Computed values

1. Si(100)-(2×1), with one H on each dimer atom, V atom (in Cl2OV; bonded to O and 2 Cl, and to Si of the surface) of the adsorbed product of the step Si-H* + VOCl3 → Si-VOCl2* + HCl, coverage 0.85 per nm²: r²SCAN+rVV10 (remark: the product may have lower forms) bond length d(V-O) 1.57 Å, bond length d(V-Cl) 2.15 Å, V–Si(surf) bond length 2.48 Å, vertical distance above the highest heavy atom of the adsorbate-free surface 2.1 Å